{"formula": "AlH2(acac) adsorbed on Al-terminated NiAl(100)", "case": "acac: acetylacetonate", "xc": "rev-vdW-DF2", "remark": "a bond is so stretched that an adsorbate may be little more than its pieces", "change in zero-point vibrational energy (ZPVE) upon adsorption [eV]": -0.03, "net charge of the adsorbed species by Bader analysis [e]": -2.16, "ΔΦ (after minus before adsorption) at one adsorbate per 1.0 nm² [eV]": -0.22, "wavenumber of the stiffest harmonic adsorbate mode [1/cm]": 3060}